| Formula | System | Theory | Remark | Largest local spin magnetic moment μ_spin [μB] |
|---|---|---|---|---|
| tetragonal SrHfO3 | point defect Y_{Hf}, 1 in 6 | r2SCAN | doubtful: the cell's symmetry or starting geometry may have kept it from a lower structure | 0.251 |